Simulation summary

## α-disodium disulfide, 1 GPa
GGA-PBE results
unit-cell parameter a: 7.583 Å
unit cell dimension c: 5.322 Å
density: 2.070 g/cm3
mean nearest-neighbour (NN) spacing: 2.507 Å
shortest S–X distance (X in the first shell): 2.131 Å
largest S–ligand distance in the first coordination shell: 2.151 Å
experimental value: NaS (α, Na2O2 type, P-62m) at ambient pressure: a = 7.629, c = 5.394 Å (X-ray diffraction), density = 2.01 g/cm³

## CuAu-ordered Ga2PAs [P-4m2]
GGA-PBEsol results
atomic volume: 21.3 Å^3/atom